First-principles data

1. CsKCuBrCl₆ (P4₂/mmc): MACE-MPA-0 (machine-learned potential) maximum phonon frequency at Γ (simulation cell) 347.4 cm⁻¹, energy per atom referenced to the I-4m2 atomic arrangement 0.130 meV atom⁻¹
2. PbCdSn2TeSe3 (C2): MACE-MPA-0 (machine-learned potential) maximum phonon frequency at Γ (simulation cell) 139.2 cm⁻¹, energy per atom referenced to the Pmmm atomic arrangement -4.837 meV atom⁻¹
3. Sc2YAlN4 (Cm): PET-OMat-S (machine-learned potential) maximum phonon frequency at Γ (simulation cell) 688.7 cm⁻¹, energy per atom referenced to the P4mm atomic arrangement -36.96 meV atom⁻¹
4. BaSrCaFeO₆ (P4/nmm): PET-OMat-S (machine-learned potential) maximum phonon frequency at Γ (simulation cell) 646.3 cm⁻¹, energy per atom referenced to the F-43m atomic arrangement -5.360 meV atom⁻¹
5. Ag₂HgGeO₄ (Ama2): MACE-MPA-0 (machine-learned potential) maximum phonon frequency at Γ (simulation cell) 654.2 cm⁻¹, energy per atom referenced to the Fmm2 atomic arrangement 12.33 meV atom⁻¹
6. Rb₂CdGeSe₄ (C2): SevenNet-0+D3(BJ) (machine-learned potential) (remark: doubtful: it relaxed to a cell whose proportions differ from the given one's by over 8%) maximum phonon frequency at Γ (simulation cell) 297.6 cm⁻¹, energy difference ΔE with respect to the I-4 arrangement having 100% dissimilar-atom pairs 29.44 meV atom⁻¹
7. CsRbHgTe (P-43m): PET-OMAD-S (machine-learned potential) maximum phonon frequency at Γ (simulation cell) 96.02 cm⁻¹, energy per atom referenced to the F-43m atomic arrangement -5.547 meV atom⁻¹
8. cesium manganese osmium oxide (CsMnOsO₆) (P-31m): CHGNet 0.3.0 (machine-learned potential) maximum phonon frequency at Γ (simulation cell) 633.8 cm⁻¹, energy per atom referenced to the P312 atomic arrangement 191.4 meV atom⁻¹
9. cesium chromium fluoride (Cs₂CrF₄) (I4/mmm): DFT (PBEsol) (remark: not the ground state) maximum phonon frequency at Γ (simulation cell) 445.7 cm⁻¹, maximum site-projected spin moment 3.193 μ_B
10. rock salt MgSe: MACE-MPA-0 (machine-learned potential) maximum phonon frequency at Γ (simulation cell) 309.9 cm⁻¹
11. MgZnC (P4222): PET-OMat-S (machine-learned potential) maximum phonon frequency at Γ (simulation cell) 452.6 cm⁻¹, energy per atom referenced to the F-43m atomic arrangement 83.78 meV atom⁻¹
12. Li3NbS2Se2 (Cc), Cc order with 67% unlike pairs: MACE-MPA-0+D3(BJ) (machine-learned potential) maximum phonon frequency at Γ (simulation cell) 465.2 cm⁻¹
13. YGa₃ intermetallic (Pm-3m): MACE-MPA-0 (machine-learned potential) maximum phonon frequency at Γ (simulation cell) 198.8 cm⁻¹
14. Pb4SSe2Te (Cmme): PET-MAD-S 1.6 (machine-learned potential) maximum phonon frequency at Γ (simulation cell) 163.5 cm⁻¹, energy per atom referenced to the I-4m2 atomic arrangement -4.945 meV atom⁻¹
15. Hg₂MnPN₄ (Fmm2): MACE-MPA-0 (machine-learned potential) (remark: doubtful: it relaxed to a cell whose proportions differ from the given one's by over 8%) maximum phonon frequency at Γ (simulation cell) 704.4 cm⁻¹
16. calcium molybdenum oxide (CaMoO₃) (I4/mcm): PET-MAD-S 1.6 (machine-learned potential) maximum phonon frequency at Γ (simulation cell) 672.8 cm⁻¹
17. gold tantalum selenide (Au₃TaSe₄) (Ima2): PET-OMat-S (machine-learned potential) maximum phonon frequency at Γ (simulation cell) 244.7 cm⁻¹, energy per atom referenced to the P-43m atomic arrangement 156.7 meV atom⁻¹
18. PbHg3Te4 (Cm): PET-MAD-S 1.6 (machine-learned potential) maximum phonon frequency at Γ (simulation cell) 133.0 cm⁻¹
19. NiPd₃Au₃Al intermetallic (Ama2): SevenNet-0 (machine-learned potential) (remark: doubtful: it relaxed to a cell whose proportions differ from the given one's by over 8%) maximum phonon frequency at Γ (simulation cell) 230.7 cm⁻¹, energy per atom referenced to the C2/c atomic arrangement -8.152 meV atom⁻¹
20. LuVPO (Pmma): DFT (PBEsol) maximum phonon frequency at Γ (simulation cell) 656.4 cm⁻¹, maximum site-projected spin moment 1.651 μ_B
21. tin mercury sulfide (SnHg₃S₄) (Amm2): SevenNet-0 (machine-learned potential) maximum phonon frequency at Γ (simulation cell) 246.9 cm⁻¹, energy per atom referenced to the I-42m atomic arrangement 1.730 meV atom⁻¹
22. Ag₂SbGaSe₄ (Ama2): SevenNet-l3i5 (machine-learned potential) maximum phonon frequency at Γ (simulation cell) 259.1 cm⁻¹, energy per atom referenced to the I-4 atomic arrangement 22.04 meV atom⁻¹
23. lutetium nickel oxide (Lu₂NiO₄) (Fmmm): DFT (PBEsol) maximum phonon frequency at Γ (simulation cell) 812.6 cm⁻¹, maximum site-projected spin moment 1.143 μ_B
24. TeSeO₄ (C2): MACE-MPA-0+D3(BJ) (machine-learned potential) maximum phonon frequency at Γ (simulation cell) 761.0 cm⁻¹, energy per atom referenced to the Pmmn atomic arrangement -14.01 meV atom⁻¹
25. L12 LaSn₃ (Pm-3m): PET-OMat-S (machine-learned potential) maximum phonon frequency at Γ (simulation cell) 133.7 cm⁻¹
26. Nb₂Ni intermetallic (Cmmm), Cmmm ordering: SevenNet-l3i5 (machine-learned potential) (remark: doubtful: it relaxed to a cell whose proportions differ from the given one's by over 8%) maximum phonon frequency at Γ (simulation cell) 220.3 cm⁻¹
27. AcMnTeO6 (P-31c): SevenNet-0 (machine-learned potential) maximum phonon frequency at Γ (simulation cell) 632.4 cm⁻¹, energy per atom referenced to the P312 atomic arrangement -0.977 meV atom⁻¹
28. BeSiN₂ (Pca2₁): DFT (PBEsol) maximum phonon frequency at Γ (simulation cell) 1011 cm⁻¹, energy per atom referenced to the Pna21 atomic arrangement 112.0 meV atom⁻¹
29. ordered W₀.₅Mo₀.₅O₃ (P3m1), P3m1-ordered, unlike-pair fraction 67%: PET-OMAD-S (machine-learned potential) maximum phonon frequency at Γ (simulation cell) 1038 cm⁻¹, energy per atom referenced to the R3m atomic arrangement -0.196 meV atom⁻¹
30. CmS₂ (P2₁/m), +1.6% strain along [001], no Poisson relaxation: DFT (PBEsol) maximum phonon frequency at Γ (simulation cell) 301.5 cm⁻¹, maximum site-projected spin moment 6.555 μ_B, E_strain 2.381 meV atom⁻¹, uniaxial tensile stress (negative in compression) 2.451 GPa
31. TiIrO4 (Pmmm): SevenNet-l3i5 (machine-learned potential) maximum phonon frequency at Γ (simulation cell) 716.8 cm⁻¹, energy per atom referenced to the I41md atomic arrangement -8.708 meV atom⁻¹
32. calcium cobalt copper oxide (Ca₂CoCuO₄) (Immm), Immm-ordered, unlike-pair fraction 100%: CHGNet 0.3.0 (machine-learned potential) maximum phonon frequency at Γ (simulation cell) 542.7 cm⁻¹, energy per atom referenced to the Cmmm atomic arrangement -5.547 meV atom⁻¹